{"formula": "Al2Hf", "sg": "Fd-3m", "xc": "GGA-PBE", "calculated density [g cm⁻³]": 7.412, "average distance from each atom to its closest neighbor [Å]": 2.793, "length of lattice vector a [Å]": 7.469, "mean Hf-site bond distance (CN = 16) [Å]": 3.131, "experiment": "Al2Hf (P63/mmc): density = 7.532 g/cm³ (X-ray)"}
{"formula": "TiCoLi2O4", "sg": "P1", "case": "Cm order", "xc": "GGA-PBE", "calculated density [g cm⁻³]": 4.246, "average distance from each atom to its closest neighbor [Å]": 1.987}
{"formula": "Sc6GaAlN8", "sg": "P3m1", "xc": "GGA-PBEsol", "calculated density [g cm⁻³]": 3.960, "average distance from each atom to its closest neighbor [Å]": 2.013, "length of lattice vector a [Å]": 7.215, "c-axis length [Å]": 4.451, "mean Sc-site bond distance (CN = 4) [Å]": 2.138}
{"formula": "Sn2ScNaO6", "sg": "C2/m", "xc": "GGA-PBE", "calculated density [g cm⁻³]": 4.493, "average distance from each atom to its closest neighbor [Å]": 2.042, "length of lattice vector a [Å]": 10.82, "b-axis lattice constant [Å]": 5.620, "c-axis length [Å]": 5.416, "β (conventional cell) [degrees]": 115.8}
{"formula": "Hf2SrBaS6", "sg": "P-6m2", "xc": "GGA-PBEsol", "calculated density [g cm⁻³]": 5.427, "average distance from each atom to its closest neighbor [Å]": 2.683, "length of lattice vector a [Å]": 6.712, "c-axis length [Å]": 6.072, "mean Hf-site bond distance (CN = 6) [Å]": 2.515}
{"formula": "AlGa3Sb4", "sg": "P3m1", "xc": "GGA-PBE", "calculated density [g cm⁻³]": 4.987, "average distance from each atom to its closest neighbor [Å]": 2.691, "length of lattice vector a [Å]": 4.387, "c-axis length [Å]": 14.45, "mean Sb-site bond distance (CN = 4) [Å]": 2.694}
{"formula": "α-cobalt metal", "sg": "P6_3/mmc", "xc": "GGA-PBEsol", "calculated density [g cm⁻³]": 9.484, "average distance from each atom to its closest neighbor [Å]": 2.435, "length of lattice vector a [Å]": 2.452, "c-axis length [Å]": 3.962, "mean Co-site bond distance (CN = 12) [Å]": 2.444, "experiment": "density = 8.9 g/cm³ (α, hexagonal), a = 2.507, c = 4.07 Å (hcp, 298 K, average of several determinations)"}
{"formula": "CsBMo2O8", "sg": "P-3m1", "xc": "GGA-PBEsol", "calculated density [g cm⁻³]": 3.906, "average distance from each atom to its closest neighbor [Å]": 1.823, "length of lattice vector a [Å]": 5.296, "c-axis length [Å]": 8.115, "mean B-site bond distance (CN = 6) [Å]": 1.682}